First-principles data

PBE0-D3(BJ)//ωB97X-D3(BJ) gives ReF5⁺ formation from gas-phase ReOF5 (e⁻ + ReOF5 → ReF5⁺ + O + 2e⁻) (remark: not checked against measurements) a thermochemical reaction threshold ΔE(0 K) of 15.05 eV.
ωB97M-V//ωB97X-D3(BJ) gives dissociative electron attachment to gas-phase TaCl(NH2) yielding Ta(NH2)⁻ + Cl (remark: not checked against measurements; a ground state's spin is unsure; spin-contaminated) a thermochemical reaction threshold ΔE(0 K) of 4.86 eV.
ωB97M-V//ωB97X-D3(BJ) gives gas-phase dissociative attachment (e + SiCl(SH) → SH + SiCl⁻) (remark: not checked against measurements) a thermochemical reaction threshold ΔE(0 K) of 2.60 eV.
CCSD(T)//ωB97X-D3(BJ) gives the Al(CF3)Cl + Cl⁺ + 2e⁻ channel in the electron ionization of gas-phase Al(CF3)Cl2 (remark: not checked against measurements) a thermochemical reaction threshold ΔE(0 K) of 17.91 eV.
B2GP-PLYP-D3(BJ)//ωB97X-D3(BJ) predicts that the gas-phase dissociative electron attachment e⁻ + GaCl2(NHtBu) → GaCl2 + NHtBu⁻ (remark: not checked against measurements) has a thermochemical reaction threshold ΔE(0 K) of 2.81 eV.
PBE0-D3(BJ)//ωB97X-D3(BJ) predicts that the gas-phase dissociative ionization e⁻ + Ni(C2Me2)(CO)3 → Ni(C2Me2)(CO)2 + CO⁺ + 2 e⁻ (C2Me2: 2-butyne) (remark: not checked against measurements) has a thermochemical reaction threshold ΔE(0 K) of 14.41 eV.
ωB97M-V//ωB97X-D3(BJ) predicts that the gas-phase dissociative ionization e⁻ + ZnMe2(NH3) → ZnMe2 + NH3⁺ + 2 e⁻ (remark: not checked against measurements) has a thermochemical reaction threshold ΔE(0 K) of 10.38 eV.
r2SCAN-D4//ωB97X-D3(BJ) predicts that the gas-phase dissociative electron attachment e⁻ + Ti(OtBu)2 → Ti(OtBu)⁻ + OtBu (remark: not checked against measurements) has a thermochemical reaction threshold ΔE(0 K) of 4.36 eV.
CCSD(T)//ωB97X-D3(BJ) gives the gas-phase dissociative electron attachment e⁻ + SbCl2(SMe) → SbCl(SMe)⁻ + Cl (remark: not checked against measurements) a thermochemical reaction threshold ΔE(0 K) of 1.48 eV.
CCSD(T)//ωB97X-D3(BJ) predicts that the CH + Br⁺ + 2e⁻ channel in the electron ionization of gas-phase CHBr (remark: a ground state's spin is unsure; spin-contaminated) has a thermochemical reaction threshold ΔE(0 K) of 14.94 eV.
ωB97M-V//ωB97X-D3(BJ) predicts that the gas-phase dissociative electron attachment e⁻ + TiF4(NHMe2) → TiF3(NHMe2) + F⁻ (remark: not checked against measurements) has a thermochemical reaction threshold ΔE(0 K) of 1.95 eV.
PBE0-D3(BJ)//ωB97X-D3(BJ) gives the gas-phase ion-pair formation e⁻ + GaMe2(NCO) → GaMe2⁺ + NCO⁻ + e⁻ (remark: not checked against measurements) a thermochemical reaction threshold ΔE(0 K) of 7.12 eV.